First-principles data

At the vdW-DF-cx level, PtZrHfTe5S (Cm) (remark: doubtful: it includes the strain energy of another functional's geometry) shows an enthalpy of mixing ΔH_mix from the Cm end members HfZrPtS6 and HfZrPtTe6 of 35.87 meV/atom. According to rVV10, HfZrPtTe4S2 (Cm) (remark: doubtful: the cell and its end members may not have kept one structure) has an enthalpy of mixing ΔH_mix from the Cm end members HfZrPtS6 and HfZrPtTe6 of 111.7 meV/atom.